{"formula": "a shorted capacitor of polar (Pca21) HfO2 (001) between O-ended IrO2(100) electrodes", "case": "8 cation planes thick, rutile IrO2 strained to fit the film, abrupt single-domain model, polarization counted from cubic fluorite, polarized from bottom to top, with one O moved from the film's outermost layer into the electrode at the top interface, one per 79 Å², neutral cell", "xc": "r²SCAN+rVV10", "remark": "not checked against measurements; the electrode is strained by up to 5.1%; the film became distorted at an interface", "excess Bader electron count due to the defect, summed over the bottom electrode's own atoms": -0.05, "excess Bader electron count due to the defect, summed over the top electrode's own atoms": 0.56, "Bader charge on the moved O atom [e]": -0.44, "distance of the displaced O past the first metallic plane of the electrode [Å]": 1.90}